Q: What does r2SCAN give for a (110)-oriented inverse Heusler Fe2CoGe surface (8.0 Å film)?
A: The average distance from each atom to its closest neighbor is 2.420 Å, the film thickness measured between the outermost atomic centers is 6.338 Å and the minimum nearest-neighbour distance is 2.396 Å.

Q: What does PBEsol give for a (100) film of Sr2NiO3Cl (about 8 Å thick, with Mn for the outermost Ni)?
A: The average distance from each atom to its closest neighbor is 2.198 Å, the separation of the outermost nuclei along the surface normal is 6.514 Å and the distance from a substituent to the closest unsubstituted atom of the slab is 1.740 Å.

Task: estimate the HSE06 result for the (100) surface of orthorhombic MgCdZn3Te5 (magnesium cadmium zinc telluride) (Imm2) (8.8 Å film).
Answer: average distance from each atom to its closest neighbor 2.662 Å, film thickness measured between the outermost atomic centers 7.315 Å and minimum nearest-neighbour distance 2.604 Å

Q: What does r2SCAN give for the (110) surface of ScAg2Zn (Cmcm) (10.2 Å film)?
A: The average distance from each atom to its closest neighbor is 2.748 Å, the film thickness measured between the outermost atomic centers is 8.010 Å and the minimum nearest-neighbour distance is 2.677 Å.

Task: estimate the r2SCAN result for a (101)-oriented tetragonal intermetallic Hf5Ru4Zn surface (P4/mmm) (12.6 Å film).
Answer: average distance from each atom to its closest neighbor 2.706 Å, film thickness measured between the outermost atomic centers 11.53 Å and minimum nearest-neighbour distance 2.555 Å

Task: estimate the r2SCAN result for a (100)-oriented tetragonal intermetallic TiW4 surface (I4/m) (10.6 Å film).
Answer: average distance from each atom to its closest neighbor 2.663 Å, film thickness measured between the outermost atomic centers 9.454 Å and minimum nearest-neighbour distance 2.558 Å

Task: estimate the r2SCAN result for the (10-10) surface of rhombohedral AuBi2Sb (gold bismuth antimonide) (R-3m) (6.2 Å film).
Answer: average distance from each atom to its closest neighbor 2.883 Å, film thickness measured between the outermost atomic centers 7.016 Å and minimum nearest-neighbour distance 2.793 Å

Q: What does r2SCAN give for the (010) surface of monoclinic Zr2CoSi2 (zirconium cobalt silicide) (C2/m) (3.8 Å film)?
A: The average distance from each atom to its closest neighbor is 2.409 Å, the film thickness measured between the outermost atomic centers is 2.557 Å and the minimum nearest-neighbour distance is 2.252 Å.